r2SCAN shifted to the HSE06 gap gives Ag3CrO4F (space group P-43m) a long-wavelength refractive index of 2.33, an ε$_{∞}$ of 5.42, a n(589 nm) of 2.56, a direct absorption edge (α = 1 μm⁻¹) of 2.97 eV, a calculated E$_{onset}$ − E$_{g}$ of 0.50 eV and a direct absorption edge (α = 10 μm⁻¹) of 3.01 eV.
r2SCAN+U shifted to the HSE06 gap predicts that NaTiVCl6 (space group C2/c) has a long-wavelength refractive index of 1.83, an ε$_{∞}$ of 3.34, a n(589 nm) of 1.97, a long-wavelength refractive-index anisotropy of 0.100, a Δn at 589 nm of 0.286 and a direct absorption edge (α = 1 μm⁻¹) of 2.31 eV.
r2SCAN+rVV10 shifted to the HSE06 gap predicts that FrAuNpTe$_{3}$ (space group Cmcm) has a long-wavelength refractive index of 2.90, an ε$_{∞}$ of 8.40, a n(589 nm) of 2.97, a long-wavelength refractive-index anisotropy of 0.495, a Δn at 589 nm of 0.571 and a direct absorption edge (α = 1 μm⁻¹) of 1.51 eV.
r2SCAN+rVV10 shifted to the HSE06 gap predicts that ThTe2I2 (space group C2/m) has a long-wavelength refractive index of 2.58, an ε$_{∞}$ of 6.68, a n(589 nm) of 3.12, a long-wavelength refractive-index anisotropy of 0.498, a Δn at 589 nm of 1.203 and a direct absorption edge (α = 1 μm⁻¹) of 2.04 eV.
r2SCAN+U shifted to the HSE06 gap gives Na$_{2}$SrU$_{2}$O$_{7}$ (space group I4/mmm) a long-wavelength refractive index of 1.91, an ε$_{∞}$ of 3.65, a n(589 nm) of 1.95, a long-wavelength refractive-index anisotropy of 0.057, a Δn at 589 nm of 0.057 and an Abbe number (ν$_{d}$) of 31.
r2SCAN shifted to the HSE06 gap gives Li3DyY2S6 (space group C2/m) a long-wavelength refractive index of 2.31, an ε$_{∞}$ of 5.35, a n(589 nm) of 2.43, a long-wavelength refractive-index anisotropy of 0.089, a Δn at 589 nm of 0.108 and an Abbe number (ν$_{d}$) of 15.
r2SCAN shifted to the HSE06 gap gives TlPb$_{4}$Sb$_{3}$O$_{13}$ (space group R3m) a long-wavelength refractive index of 2.23, an ε$_{∞}$ of 4.95, a n(589 nm) of 2.32, a long-wavelength refractive-index anisotropy of 0.005, a Δn at 589 nm of 0.010 and a direct absorption edge (α = 1 μm⁻¹) of 2.94 eV.
r2SCAN shifted to the HSE06 gap predicts that baddeleyite-type niobium oxynitride has a long-wavelength refractive index of 2.90, an ε$_{∞}$ of 8.43, a n(589 nm) of 3.11, a long-wavelength refractive-index anisotropy of 0.212, a Δn at 589 nm of 0.274 and an Abbe number (ν$_{d}$) of 11.
r2SCAN+rVV10 shifted to the HSE06 gap predicts that Na2TeI6 (space group R-3) has a long-wavelength refractive index of 2.55, an ε$_{∞}$ of 6.52, a n(589 nm) of 3.04, a long-wavelength refractive-index anisotropy of 0.056, a Δn at 589 nm of 0.083 and a direct absorption edge (α = 1 μm⁻¹) of 2.68 eV.
r2SCAN shifted to the HSE06 gap gives LiMnIrO$_{6}$ (space group C2) a long-wavelength refractive index of 4.35, an ε$_{∞}$ of 18.9, a n(589 nm) of 2.56, a long-wavelength refractive-index anisotropy of 1.916, a Δn at 589 nm of 0.084 and a direct absorption edge (α = 1 μm⁻¹) of 0.84 eV.
r2SCAN shifted to the HSE06 gap gives Dy$_{3}$ONS$_{2}$ (space group C2/m) a long-wavelength refractive index of 2.32, an ε$_{∞}$ of 5.40, a n(589 nm) of 2.42, a long-wavelength refractive-index anisotropy of 0.038, a Δn at 589 nm of 0.046 and an Abbe number (ν$_{d}$) of 18.
r2SCAN+rVV10 shifted to the HSE06 gap gives ReF$_{5}$ (rhenium pentafluoride) (space group C2/c) a long-wavelength refractive index of 1.73, an ε$_{∞}$ of 2.98, a n(589 nm) of 1.77, a long-wavelength refractive-index anisotropy of 0.047, a Δn at 589 nm of 0.040 and a direct absorption edge (α = 1 μm⁻¹) of 2.78 eV.